Formula, Symmetry, Theory, Bulk modulus [GPa]
PtAl4, I4/mmm, EAM (force field), 104